DFT results

According to DFT-r2SCAN, the (111) surface plane of o-hafnia (Pca2_1) has a surface energy of 1.46 J/m2.
According to DFT-r2SCAN, the (131) surface plane of ScHf2ZrN5 (Cmcm) has a surface energy of 1.84 J/m2.
According to DFT-r2SCAN, the (131) surface plane of LaMn2Ni3 (Cmmm) has a surface energy of 1.53 J/m2.
According to DFT-r2SCAN, the (21-30) surface of SrTa4O11 (P6322) has a surface energy of 1.24 J/m2.
At the DFT-r2SCAN level, the (0001) surface plane of apatite-type strontium chloride phosphate (remark: may be polar) shows a surface energy of 1.20 J/m2.
At the DFT-r2SCAN level, the (010) surface plane of MgRhSn2 (Cmcm) shows a surface energy of 0.74 J/m2.
At the DFT-r2SCAN level, the (001) surface plane of TaIr7 (P4/mmm) shows a surface energy of 2.99 J/m2.
At the DFT-r2SCAN level, the (10-10) surface of Sc3MgCu8 (P3m1) shows a surface energy of 1.51 J/m2.
At the DFT-r2SCAN level, the (10-10) surface plane of Ni5ZnGe3 (P6_3/mcm) (non-spin-polarized) shows a surface energy of 1.06 J/m2.
At the DFT-r2SCAN level, the (0001) surface of PbIn6Hf(BO3)8 (R-3) shows a surface energy of 1.00 J/m2.
According to DFT-r2SCAN, the (11-20) surface plane of Ca23HgSb8(BO3)8 (P3m1) (remark: perhaps lowered by a distortion) has a surface energy of 1.33 J/m2.
According to DFT-r2SCAN, the (10-10) surface plane of Ta2Ga2C (P6_3/mmc) has a surface energy of 1.71 J/m2.
According to DFT-r2SCAN, the (01-12) surface plane of Ni3Pt2Ga10 (R-3m) (non-spin-polarized) has a surface energy of 1.11 J/m2.
According to DFT-r2SCAN, the (0001) surface plane of Ti3H (R-3m) has a surface energy of 0.87 J/m2.
At the DFT-r2SCAN level, the (112) surface of LaMg2Ru (Cmcm) shows a surface energy of 0.81 J/m2.
At the DFT-r2SCAN level, the (010) surface plane of Li8Ca5MgSi4N12 (C2/m) shows a surface energy of 1.12 J/m2.
According to DFT-r2SCAN, the (001) surface plane of MgTlAs (P2_1/m) has a surface energy of 0.26 J/m2.
At the r2SCAN+rVV10 level, the (001) surface plane of Mg8MoCd7AlSn15As32 (P-4) shows a surface energy of 0.82 J/m2.
At the r2SCAN+rVV10 level, the (001) surface of Cs6Pb5InBr18 (P-1) shows a surface energy of 0.23 J/m2.
According to r2SCAN+U+rVV10, the (10-2) surface of beta-V2O5 (P21/m) has a surface energy of 0.47 J/m2.
According to DFT-r2SCAN, the (100) surface plane of V2TeO7 (P2_12_12_1) has a surface energy of 0.25 J/m2.
According to DFT-r2SCAN, the (101) surface plane of RaSiSe3 (Pnma) has a surface energy of 0.33 J/m2.
According to r2SCAN+rVV10, the (10-11) surface plane of KSn6Ge24MoTe32 (R3m) has a surface energy of 0.31 J/m2.
According to DFT-r2SCAN, the (01-11) surface plane of NaSr3Mn4O12 (P-3m1) (remark: perhaps lowered by a distortion) has a surface energy of 1.18 J/m2.
At the DFT-r2SCAN level, the (001) surface plane of ZrAsP (P4/nmm) shows a surface energy of 0.73 J/m2.
At the DFT-r2SCAN level, the (010) surface plane of Th7Zr3O20 (P-1) shows a surface energy of 1.17 J/m2.
According to DFT-r2SCAN, the (010) surface plane of NaHfO(AsO4) (Pna2_1) has a surface energy of 0.86 J/m2.
According to r2SCAN+rVV10, the (11-21) surface plane of CdZn2Sn3N6 (P31m) (remark: may be polar) has a surface energy of 1.48 J/m2.
At the DFT-r2SCAN level, the (21-31) surface plane of CuIr2O6 (P321) shows a surface energy of 1.58 J/m2.
According to DFT-r2SCAN, the (011) surface plane of Co4SiP3 (Pm) has a surface energy of 1.56 J/m2.
According to DFT-r2SCAN, the (010) surface plane of Ag31CuS16 (Amm2) has a surface energy of 0.51 J/m2.
At the DFT-r2SCAN level, the (010) surface plane of Ba6Ti3Te2O18 (Imm2) shows a surface energy of 0.77 J/m2.